Crystal; System; Method; Remark; Energy of the substitutional H above the most stable state of H there [eV]; Energy of the interstitial H above the most stable state of H there [eV]
H diffusion along the Σ3(111)[1-10] symmetric tilt GB in bcc W; -; RPBE; the same calculation in r2SCAN missed its lab check; 1.52; 0.00
H diffusion along the coincidence interface of Ir(111) with Ta-terminated WC-type TaN(0001); matched at 16:13 surface cells, rotated by 13.9°, TaN strained by 2.7% and 2.7%; r2SCAN; "this method missed its lab check; an idealized interface"; 1.51; 0.00